Calculated properties

SCAN predicts that B2 V3 (P4/mbm, no. 127) (+1.6% equibiaxial strain in (001)) has a reflectance at 589 nm of 54.06 %, a refractive index at 589 nm of 3.617, an extinction coefficient at 589 nm of 3.190, a refractive index at 193 nm of 1.671 and an extinction coefficient at 193 nm of 2.583.
SevenNet-0 (machine-learned potential) predicts that Hf2 S3 (C2/m, no. 12) has a bulk modulus of 90 GPa.
vdW-DF-cx predicts that ScHfCoZn (P4mm) (no spin) (remark: doubtful: it includes the strain energy of another functional's geometry) has an energy relative to the ferromagnetic start of 3.38 meV per Co atom.
HSE gives F6 Ga1 In1 Pb1 (P312, no. 149) (cell parameters taken from InCdGaF6) a computed band gap of 3.96 eV.
GGA-PBEsol gives Cd3 La1 Zr2 (P4/mmm, no. 123) a bulk modulus of 79 GPa.
r²SCAN predicts that Mn6 O1 (P-31m, no. 162) (-0.75% axial strain in the [11-20] direction) has a mean transverse strain of 0.242 %.
GGA-PBEsol predicts that Cu7 Hg1 (Fm-3m, no. 225) has an energy of formation of 0.08 eV/atom.
TPSSh gives Ag2 Rb1 Se2 Tl1 (P-3m1, no. 164) a computed band gap of 0.73 eV.
r²SCAN0 predicts that Cu2MnSiS3Se (Cm) (at 2.5 GPa) has a largest spin moment on one atom of 4.510 μB.
r²SCAN gives Ge1 O2 (C2/m, no. 12) (+1% axial strain along [001] at fixed cross-section) an energy relative to the unstrained cell of 0.211 meV/atom and a uniaxial stress, positive in tension of 0.354 GPa.
r²SCAN gives ordered Sn0.5Ge0.5Pb2 (Cm, no. 8) (-2% axial strain in the [010] direction) a density of states within about 0.2 eV of the Fermi level of 0.201 states/eV per atom, an energy relative to the unstrained cell of 1.595 meV/atom and a uniaxial stress, positive in tension of -0.677 GPa.
vdW-DF3-opt1 predicts that In1 Nb2 Ti1 (P42/mmc, no. 131) has a density of states within about 0.2 eV of the Fermi level of 1.410 states/eV per atom.
TASK predicts that Mg2CdHgTe4 (I-4) (-1.5% biaxial strain in the (001) plane) has a mean electron mass of 0.25 m_e.
PET-OMAD-S (machine-learned potential) predicts that Ag4 La5 Sn1 (P4/mmm, no. 123) (remark: doubtful: it relaxed to a cell whose proportions differ from the given one's by over 8%) has an elastic constant C44 of 22.79 GPa and a Poisson's ratio (Hill average) of 0.409.
r²SCAN gives N4 Ti3 Y1 (P63/mmc, no. 194) a volume of 10.5 Å³/atom.
GGA-PBEsol gives Ga1 N6 Sc5 (P4/mmm, no. 123) a volume of 11.0 Å³/atom.
rev-vdW-DF2 predicts that HfS2 (R-3m) has a density of 6.035 g/cm³, a mean distance to the nearest neighbour of 2.543 Å, a lattice constant a of 3.615 Å, a lattice constant c of 35.39 Å and a mean distance from the Hf site to its 6 nearest neighbours of 2.543 Å. Experiment gives HfS2 (P-3m1) a density of 6.03 g/cm³.
r²SCAN+D3(BJ)-ATM predicts that Rb3AsS4 (I-43m) has a volume of 31.0 Å³/atom.
RS-DDH gives CClN (I4mm) (at 1.5 GPa) a computed band gap of 8.78 eV.
HSE gives SrPd5Ga2 (Immm) a volume of 18.1 Å³/atom.
LDA gives ordered HfSe0.5Te0.25S1.25 (Cm, no. 8) a computed band gap of 0.19 eV.
SG4 gives La2PtNi3 (R-3m) a volume of 16.8 Å³/atom.
r²SCAN+D3(BJ) gives C26H10N4O4 (P-1, no. 2) a volume of 10.8 Å³/atom.
r²SCAN0 predicts that delafossite CuAlO2 (R-3m, no. 166) (+2% axial strain along [0001] at fixed cross-section) has a computed band gap of 4.26 eV.